Crystal	Symmetry	Case	Method	Remark	E_surf [J/m²]
tetragonal NbAu₂Zn₃	P4/mmm, tetragonal	(101) face, 5.5 Å thick film	r2SCAN	-	1.30
Ni2P2O7	C2/m	(110) surface, 14.9 Å film	MACE-MPA-0 (machine-learned potential)	not the ground state	0.51
Co2NiAl5	I4mm	(100) surface, 7.9 Å film	SevenNet-0 (machine-learned potential)	-	1.15
D019 Ni₃Al	-	(10-10) face, 8.7 Å thick film	r2SCAN	doubtful: it includes the strain energy of another functional's geometry	2.13